Computed values

HSE06-D3(BJ)//r2SCAN+rVV10 run on otherwise clean Ge(001)-2×1, reaction Ga(CH3)2* → GaCH3* + CH3* (decomposition of an adsorbed fragment; the group's CH3 moves to a surface Ge atom that is three or more bonds from its site, and its Ga atom bonds to a surface Ge atom that is bonded to its site) at neighbouring atoms of two dimers in one row (Ge-Ga(CH3)2 and Ge-CH3), 2.56 nm² cell (remark: not checked against measurements; the surface rearranged as it relaxed) finished: reaction energy = -0.44 eV, reaction energy (to the product, at the best site found) = -0.74 eV
B3LYP-D4/C-PCM run on first intermediate in the aqueous cleavage of the Si-O bond of Si(NH2)3-OSiH3 (a cluster model of silicon oxynitride) by H2PO4⁻, 3 further explicit waters, etchant at 1 mol/L, associative path; at this point: adduct finished: Si-O distance (bond to the leaving group) = 1.674 Å
r2SCAN+rVV10 run on hydroxylated (101) face of α-cristobalite SiO2 with 4.9 OH nm⁻² present as single silanols, band of the torsion of OH bonded to Si (mixed with the Hf-C stretch of CH3 bonded to Hf; one mode per cell) at the reacting site after the step O-H* + Hf(MeCp)2Me(OMe) → O-Hf(MeCp)2Me* + MeOH, 1.6 nm² cell (remark: not checked against measurements; the product may have lower forms) finished: infrared intensity (per cell, field normal to the surface) = 1.0 km/mol
HISS run on corundum (aluminum(III) oxide), carbon at the aluminum position paired with an oxygen vacancy (C_Al–V_O), net spin 1 μB at charge +2 and 0 μB at charge +1 (remark: one charge is never the lowest (negative U); this method missed its lab check) finished: transition level above valence band (+2/+1) = 3.42 eV, transition level below conduction band (+2/+1) = 6.02 eV
RPBE//rev-vdW-DF2 run on Al(CH3)2 on NiAl(110) with mixed Al/Ni termination and an iPr-amd precoverage of 1.2 per nm², 1.64 nm² cell, iPr-amd: N,N'-diisopropylacetamidinate (remark: the same calculation in rev-vdW-DF2 missed its lab check on clean surfaces) finished: formation energy (against Al(s), CH4(g) and H2(g)) = 1.26 eV
a collision-limit estimate on ωB97M-V//PBE0-D3(BJ) run on gas-phase reaction Ru(iPr-amd)2 → Ru(iPr-amd) + iPr-amd, iPr-amd: N,N'-diisopropylacetamidinato (remark: not checked against measurements; a ground state's spin is unsure) finished: log10 of an upper bound on the high-pressure rate constant in s⁻¹ (200 °C) = -24.9
B3LYP-D4/C-PCM with no outer waters run on aqueous species Mo(H3SiO4)(H2O)5²⁺, octahedral, quartet, ligand bound by 1 O, protonated at O ×3; ligand, in any protonation state: silicate finished: O-H bond length of the most positive H = 0.973 Å, zero-point energy = 453.8 kJ/mol, coordination number of Mo = 6
HSE06 run on BN [F-43m], vacancy of B next to interstitial H, charge -1, spin 1/2, about Cs symmetry, nucleus: N with 3 B at 1.48 to 1.50 Å, 2.77 Å from the atom with the most spin, mean of 2 alike finished: isotropic ¹⁴N hyperfine coupling a = 9.30 MHz, axial ¹⁴N hyperfine coupling b (A∥ = a + 2b) = 4.36 MHz, quadrupole coupling eQVzz/h of ¹⁴N = -2.43 MHz, field-gradient asymmetry η = 0.07, net spin on the atom (in its Voronoi cell) = 0.075 electrons, net s spin on the atom (in its PAW sphere) = 0.004 electrons
LDA run on α-In2Se3-prototype monolayer AlInSeTe2 (top to bottom Te-In-Se-Al-Te), the polar form is the one with its fourfold metal below, in a form that is polar, but stacked as AbBaC, on the polar form's lattice (remark: not checked against measurements; the gap closes away from the polar form, so it's sensitive to the k-mesh) finished: energy relative to the polar form = 14.10 meV per 5-atom cell
r2SCAN+rVV10 run on clean adatom-reconstructed Si(111)-2×2, reaction SiF4(g) → SiF3* + F* (dissociative adsorption; SiF3 goes to the Si rest atom and F to the Si adatom) at an adatom and the nearest rest atom (bare Si and bare Si), 1.54 nm² cell (remark: this method missed its lab check on barriers) finished: activation barrier (from the adsorbed state) = 0.25 eV, transition-state energy (relative to the separated reactants) = -0.03 eV, reverse barrier = 1.71 eV, overall barrier (largest rise from any state to a later one) = 0.25 eV
HSE06 band edges on the r2SCAN+rVV10 line-up run on MFM capacitor at V = 0 (film: Pca21 HfO2 (001), both electrodes: W (110)), 8 cation planes thick, bcc W strained to fit the film, abrupt single-domain model, polarization counted from cubic fluorite, with 1/2 O removed and 1/2 N added for each outermost cation at its top interface, polarized toward the top interface (remark: this method missed its lab check) finished: electron barrier (interface that the polarization points away from) = 2.15 eV, electron barrier (interface that the polarization points toward) = 1.81 eV, hole barrier (interface that the polarization points away from) = 3.98 eV, hole barrier (interface that the polarization points toward) = 4.32 eV
transition-state theory on RPBE with PBEsol's prefactor run on lone vanadium adatom at a close-packed V(110) step (remark: the same calculation in r2SCAN+rVV10 missed its lab check on barriers; functionals disagree on its spin) finished: rate per path of descending the step by a hop (25 °C) = 2.3e-09 s⁻¹, rate per path of descending the step by a hop (100 °C) = 4.1e-05 s⁻¹, rate per path of descending the step by a hop (250 °C) = 2.8 s⁻¹, rate per path of descending the step by a hop (400 °C) = 1300 s⁻¹
r2SCAN-D4//ωB97X-D3(BJ) run on the reactant complex of the gas-phase oxidative addition Rh(hfac)(CO) + CH3CH2I → Rh(C2H5)(hfac)I(CO), singlet; hfac: hexafluoroacetylacetonate (remark: not checked against measurements) finished: enthalpy at 298 K relative to the separated reactants = -142.8 kJ/mol
GGA-PBEsol run on Nd-doped polar orthorhombic ZrO2 (Pca2₁) with Nd on 6.25% of cation sites and charge-compensating vacancies on 1.56% of O sites, (001) film at 0% biaxial strain, one quasi-random Zr30Nd2O63 cell, single domain, axis 1 the long one and 3 along the polarization as counted from fluorite (remark: not checked against measurements) finished: elastic constant C44 = 76 GPa, elastic constant C55 = 72 GPa, elastic constant C66 = 103 GPa
r2SCAN+rVV10//rev-vdW-DF2 run on Zn(C2H5)2 adsorbed on Ir(111) precovered with hexafluoroacetylacetonate at 1.9 per nm², 1.61 nm² cell, hfac: hexafluoroacetylacetonate (remark: the same calculation in rev-vdW-DF2 missed its lab check on clean surfaces; an adsorbed state may be short-lived; it may split as it lands; the clean surface's cell may differ in width) finished: change in adsorption energy from the clean surface (positive if weaker) = -0.07 eV
r²SCAN run on amorphous oxide with a metal composition of In:Ga:Zn = 1:1:4, Zn atom (bonded to 4 O and 1 H; to 4 O without the defect; 1.71 Å from the defect) at an O vacancy with one H 2.9 Å away (charge -1; as H on metal; the missing O was bonded to 4 Zn; the metals nearest to the vacant site are Zn at 1.1 Å, Zn at 1.6 Å, Zn at 2.2 Å, Zn at 3.2 Å and Zn at 3.3 Å) (remark: such values missed their lab check; a learned potential made the glass; metals trap two of the electrons, and in HSE06 such forms are almost never as stable as charge +1; includes a lasting rearrangement of the glass) finished: quadrupole coupling C_Q of ⁶⁷Zn = 16.7 MHz, field-gradient asymmetry η = 0.82
HSE06-D3(BJ)//r2SCAN+rVV10 with a ωB97M-V cluster correction run on hydrogen-terminated 4H-SiC(000-1) with one C-H bond per top-layer C atom, etch step (*Si)3CH + NF2(g) → (*Si)3C• + NHF2(g) (NF2• taking H), 0.98 nm² cell (remark: not checked against measurements; its electronic state is in doubt; on the hexagonally stacked one of this polytype's two terraces) finished: adsorption energy before reaction (negative if bound) = -0.12 eV
ωB97M-V//ωB97X-D3(BJ) run on the gas-phase dissociation HfCl(NMe2)⁺ → HfCl + NMe2⁺ (rearranged) (remark: not checked against measurements) finished: dissociation energy at 0 K = 3.15 eV
r²SCAN run on H at an interstitial site in amorphous In-W-Zn oxide (In:W:Zn = 3:1:2 at. ratio), 155-atom sample no. 6, Fermi level at the conduction band minimum, against ½H2 (remark: a learned potential made the glass; not checked against measurements; includes a lasting rearrangement of the glass) finished: formation energy at the most stable site (charge -1, as a hydroxyl beside two trapped electrons) = -0.99 eV
HISS run on oxygen-vacancy–hydrogen complex near the interface of an amorphous HfO2 film on amorphous Al2O3, 0.9 Å into the amorphous Al2O3 from interface 1 (remark: one site in one model; a metastable level in HSE06; the passivant doesn't stay bonded at the defect; a nearby site is lower; a lower state of another sort isn't counted; includes a wider rearrangement of the stack; its depth differs with its charge; the same calculation in HSE06 missed its lab check) finished: transition level above valence band of amorphous HfO2 (+3/+2) = 4.59 eV
harmonic transition-state theory on optB88-vdW//rev-vdW-DF2 run on reaction Si3H8* → SiH3SiH2* + SiH3* on Ni-terminated δ-Ni2Si(100) (axes b < a < c) precovered with 2.9 PF3 per nm², 1.05 nm² cell (remark: the same calculation in rev-vdW-DF2 missed its lab check on clean surfaces' barriers; the layer rearranges into a higher form than its reference, and a lower one may exist; the barrier may be too low, as DFT didn't follow the whole path) finished: log10 of the backward rate constant in s⁻¹ (300 °C, per site at unit coverages) = 1.8, log10 of the reaction probability per collision from the gas (300 °C, if the layer doesn't block it) = 0.0
HSE06 run on wurtzite AlN [P63mc], Si on Al's site next to a vacancy of N, charge +1, spin 1/2, about Cs symmetry, nucleus: N with 4 Al at 1.88 to 1.90 Å, 4.88 Å from the atom with the most spin, mean of 2 alike finished: principal ¹⁴N hyperfine value (smallest in size) = 11.7 MHz, principal ¹⁴N hyperfine value (middle in size) = 11.8 MHz, principal ¹⁴N hyperfine value (largest in size) = 17.5 MHz, core-polarization part of the isotropic ¹⁴N hyperfine coupling = -1.63 MHz
RPBE//r2SCAN+rVV10 run on diamond(111) otherwise covered with H, reaction BH2* → BH* + H* (decomposition of an adsorbed fragment; the group's H moves to a surface C atom that is two bonds from its site) at two neighbouring top atoms (C-BH2 and bare C), 0.88 nm² cell (remark: r2SCAN+rVV10 missed its lab check on barriers) finished: activation barrier = 0.88 eV, reverse barrier = 0.70 eV
PBEsol on HSE06 geometries run on wurtzite gallium mononitride, calcium at the gallium position paired with scandium at the gallium position (Ca_Ga–Sc_Ga), charge 0, spin 1/2, about C1 symmetry finished: net spin on all the Ca atoms = 0.03 electrons, net spin on all the Ga atoms = 0.00 electrons, net spin on all the N atoms = 0.97 electrons, net spin on all the Sc atoms = 0.00 electrons
r2SCAN+rVV10 run on Gd-doped polar orthorhombic Hf0.25Zr0.75O2 (Pca2₁) with Gd on 6.25% of cation sites and charge-compensating vacancies on 1.56% of O sites, stress-free, one quasi-random Zr23Hf7Gd2O63 cell, uniform polarization reversal through the tetragonal structure (remark: this method missed its lab check; real films switch at far lower fields) finished: intrinsic coercive field from the path's steepest slope (forward) = 8.9 MV/cm, intrinsic coercive field from the path's steepest slope (backward) = 6.2 MV/cm
ωB97X-D3(BJ) run on prereaction complex for gas-phase formation of Y(NH2NH)Cl2 and HCl from YCl3 and N2H4 by protonolysis, singlet finished: entropy at 298 K and 1 bar relative to the separated reactants = -144.0 J/(mol K), total Hirshfeld charge on the first reactant's atoms = -0.40 e
optB86b-vdW on r2SCAN geometries run on cubic ruthenium monosilicide (RuSi) [Pm-3m], calcium diffusion via vacancies, on Si's site, paired with a vacancy of Si, rich limits set by the pure elements or spontaneous vacancies, ignoring other compounds (remark: the same calculation in r2SCAN missed its lab check; may not be converged with the cell's size; diffusion in real samples may be far faster) finished: activation energy of diffusion with equilibrium vacancies (Ru-rich) = 2.47 eV, activation energy of diffusion with equilibrium vacancies (Si-rich) = 3.07 eV
ωB97M-V//ωB97X-D3(BJ) run on the gas-phase protolysis Al(CH3)2I + HI → Al(CH3)I2 + CH4 finished: Eckart tunneling factor at the highest transition state (100 °C) = 1.4, Eckart tunneling factor at the highest transition state (200 °C) = 1.2, Eckart tunneling factor at the highest transition state (300 °C) = 1.1, Eckart tunneling factor at the highest transition state (400 °C) = 1.1
RPBE-D3(0) on r2SCAN+rVV10 geometries run on single N atom on suspended graphene containing a 21.8° pentagon-heptagon tilt grain boundary, where it lands (remark: bonds of the sheet break open) finished: net spin moment = 1 μB
r2SCAN with semicore states run on amorphous oxide with a metal composition of In:Ga:Zn = 5:1:6, Ga atom (bonded to 4 O at 1.83 to 1.87 Å), defect-free, quenched sample 5 (remark: such values missed their lab check; a learned potential made the glass) finished: quadrupole coupling C_Q of ⁷¹Ga = 6.9 MHz
RPBE//rev-vdW-DF2 run on PtCl2(CO)2 adsorbate on the Si-terminated (011) surface of PtSi (axis setting b < a < c) precovered with 5.7 I atoms per nm², 1.58 nm² cell (remark: the same calculation in rev-vdW-DF2 missed its lab check on clean surfaces; the surface itself rearranges; it may split as it lands; a pose with a barely broken bond is lower; an adsorbed state may be short-lived; the clean surface was searched harder than the layer; it binds differently on the clean surface) finished: change in adsorption energy from the clean surface (positive if weaker) = 0.39 eV
r2SCAN ΔSCF on r2SCAN+rVV10 geometries run on clean (0001) surface of titanium, surface Ti atom (bonded to H and 9 Ti, and to O of the adsorbate; 0.1 Å above the adsorbate-free surface's top heavy atom) beside the adsorbed product of the step H2O → OH* + H* (H2O dissociates at a bond to H), coverage 0.84 per nm² (remark: its lab check passed, but had no case like this; the product may have lower forms) finished: core-level Ti 2p3/2 binding energy (from the Fermi level, calibrated to one measured line) = 453.89 eV, core-level Ti 2p3/2 binding-energy shift (relative to the substrate's own line) = 0.16 eV, initial-state part of the Ti 2p3/2 shift (relative to the substrate's own line) = 0.31 eV, final-state (screening) part of the Ti 2p3/2 shift (relative to the substrate's own line) = -0.15 eV